Simulation summary

1. Ru1 Si1 Y1 (P4/nmm, no. 129): r2SCAN formation energy per atom -0.88 eV atom⁻¹
2. Ac1 B1 O3 (Pm-3m, no. 221): r2SCAN formation energy per atom -2.26 eV atom⁻¹
3. As2 La1 Rh2 (P4/nmm, no. 129): r2SCAN+rVV10 formation energy per atom -1.08 eV atom⁻¹
4. H3 Ni1 Pr1 (Cmcm, no. 63): r2SCAN formation energy per atom -0.48 eV atom⁻¹
5. Lu2AsI2 (R-3m): optB86b-vdW formation energy per atom -1.40 eV atom⁻¹
6. La1 Li1 O2 (P21/c, no. 14): r2SCAN formation energy per atom -3.05 eV atom⁻¹
7. Ac2 Mg1 Ni2 (P4/mbm, no. 127): r2SCAN formation energy per atom -0.17 eV atom⁻¹
8. Li1 Lu2 Pd1 (Fm-3m, no. 225): r2SCAN formation energy per atom -0.44 eV atom⁻¹
9. B2 N4 Tm3 (Immm, no. 71): r2SCAN formation energy per atom -1.68 eV atom⁻¹
10. N2 Pa1 Ra1 (R-3m, no. 166): r2SCAN formation energy per atom -1.36 eV atom⁻¹
11. Ac4 O9 Ra3 (R3, no. 146): r2SCAN formation energy per atom -3.16 eV atom⁻¹
12. K2 Pb1 Pt1 (P63/mmc, no. 194): r2SCAN+rVV10 formation energy per atom -0.18 eV atom⁻¹
13. BaSbS3 (P21/c): r2SCAN+rVV10 formation energy per atom -1.15 eV atom⁻¹
14. F6 Ga1 Tl1 (R-3, no. 148): optB86b-vdW formation energy per atom -2.27 eV atom⁻¹
15. Br3 Cd1 In1 (Pnma, no. 62): r2SCAN+rVV10 formation energy per atom -0.93 eV atom⁻¹
16. P1 Pb2 Pt6 (I4/mmm, no. 139): r2SCAN formation energy per atom -0.29 eV atom⁻¹